DFT results

HSE06 on r2SCAN geometries predicts that an O atom (bonded to 2 In and 1 Ga at 1.85 to 2.13 Å) (the lower in coupling of 2 such) in underdense amorphous InGaZnO4 of density 5.24 g/cm³ (pristine structure from quench run 8) (remark: such values missed their lab check; a learned potential made the glass) has an electric quadrupole coupling constant C_Q of the O-17 nucleus of 3.25 MHz.